Computed values

With DFT-r2SCAN, we obtain for RhPtGa2 [P4/mmm] a real part ε1 of the complex permittivity for 633 nm light of 0.66 and an imaginary relative permittivity (2nk) at 633 nm of 12.
With DFT-r2SCAN, we obtain for Sc4ZrN5 [Immm] an ε″ (interband, 0.5 eV) of 14, an ε″ (interband, 0.75 eV) of 5.1, an ε″ (interband, 1 eV) of 1.9, an ε″ (interband, 1.25 eV) of 0.92, an ε″ (interband, 1.5 eV) of 0.50 and an ε″ (interband, 2 eV) of 0.24.
With DFT-HSE06, we obtain for BaInAs [Pnma] a calculated band gap including spin-orbit coupling of 0.00 eV.
With DFT-r2SCAN, we obtain for CoInZrS3 [Cmcm] a principal EFG component Vzz at the Co site of 3.14 ×10²¹ V/m², a Co quadrupolar asymmetry parameter ηQ of 0.18, an absolute value of the nuclear quadrupole coupling constant of cobalt of 31.9 MHz, a max. NQR freq. (Co) of 6.81 MHz, a principal EFG component Vzz at the In site of -1.86 ×10²¹ V/m² and an In quadrupolar asymmetry parameter ηQ of 0.33.